Computed values

We ran r2SCAN on BeTiSi (P6₃/mmc) and found that its density is 3.74 g/cm³, its energy above competing phases is -4 meV/atom, its cohesive energy is 4.94 eV/atom and its states at Fermi level is 0.24 per eV per atom.
When La2OsI2 (R-3m) is calculated with PBE, the energy of formation is -0.8 eV/atom.
When ZnHg₃Cl₄ (C2/m) is calculated with r2SCAN+D4, the density is 6.50 g/cm³ and the energy above competing phases is 25 meV/atom.
When CrKBr₃ (Pnma) is calculated with r2SCAN, the mean electron mass is 1.27 m_e.